Simulation summary

Within vdW-DF-C09, tetragonal Al$_{4}$CuIr$_{3}$ (I4/mmm) (I4/mmm-type order, 50% pairs of dissimilar atoms) (remark: doubtful: it includes the strain energy of another functional's geometry) is found to have a formation energy of -0.8 eV/atom. cubic RhCuRb$_{2}$F$_{6}$ (Fm$\bar{3}$m) was studied in r²SCAN, where its formation energy equals -2.3 eV/atom. Cd3Mg2Se3TeS (Cm) was studied in PET-OMat-S (machine-learned potential), where its formation energy equals -0.8 eV/atom. hexagonal Ir$_{2}$Te (P6$_{3}$/mmc) was studied in GGA-PBEsol, where its formation energy equals 0.4 eV/atom. Within MACE-MPA-0 (machine-learned potential), monoclinic MoRePAs$_{3}$ (Cm) is found to have a formation energy of -0.2 eV/atom. Within TPSS, hexagonal NbGaCN (P$\bar{6}$m2) (remark: doubtful: it includes the strain energy of another functional's geometry) is found to have a formation energy of -0.1 eV/atom. rhombohedral Zn$_{2}$Hg$_{3}$Mg$_{2}$S$_{7}$ (R3m) was studied in r²SCAN, where its formation energy equals -0.8 eV/atom. Within DFT-LDA, trigonal Mo$_{3}$S$_{4}$Te$_{2}$ (P$\bar{3}$m1) (remark: doubtful: it includes the strain energy of another functional's geometry) is found to have a formation energy of -0.6 eV/atom. Within GGA-PBEsol, KNbS2 (P-6m2) is found to have a formation energy of -1.3 eV/atom. orthorhombic Pd$_{7}$CoB$_{4}$ (Amm2) was studied in PET-OMat-S (machine-learned potential), where its formation energy equals -0.1 eV/atom. tetragonal PbAlAgTe$_{4}$ (I$\bar{4}$) was studied in MS2 (remark: doubtful: it includes the strain energy of another functional's geometry), where its formation energy equals -0.2 eV/atom. monoclinic Hf$_{3}$S$_{5}$Se (Cm) was studied in r²SCAN (remark: doubtful: it includes the strain energy of another functional's geometry), where its formation energy equals -1.8 eV/atom.